Calculated properties

Formula & Case & Method & Remark & Result \\
\hline
α-Al2O3 & Ru at an interstitial site (Ru_i), N↑ − N↓ equivalent to 1 μB at q = +3 and 0 μB at q = +2, higher-lying local minimum at q = +2 & r2SCAN & - & configuration coordinate displacement ΔQ for the +3/+2 transition 0.99 amu^½ Å; maximum atomic displacement between charge states +3 and +2 0.07 Å \\
molecular N2 at an interstitial site in a-In2O3 & adjacent to a void, where the charge 0 state is an N2 molecule with one N bound to In (2.60 Å) and one bound to no metal, Fermi energy at the conduction band edge, relative to gaseous N2 & HSE06 & a learned potential made the glass; not checked against measurements; without dispersion; one site in one model & defect formation energy E^f[X^q] for q = 0 1.79 eV \\
initially bare Mo(110), after adsorbing 1.2 S per nm² & 0.84 nm² cell & RPBE//r2SCAN+rVV10 & r2SCAN+rVV10 missed its lab check on level shifts & E_vac − EF 4.49 eV; ΔΦ relative to the unmodified surface 0.11 eV \\
aqueous-phase scission of the Si-O linkage by HF with H3O⁺ in the Si(OSiH3)2(CH3)-OSiH3 cluster representing a low-κ organosilicate dielectric & reactants plus 3 explicit H2O, preformed etchant complex conc. 1 M, direct non-adduct route & DLPNO-CCSD(T)/CBS//B3LYP-D4 plus ωB97M-V/SMD solvation & this method missed its lab check; the change with temperature is unreliable & log10(k_Eyring/s⁻¹) per bond at 80 °C with 1 mol/L pre-associated etchant -2.4 \\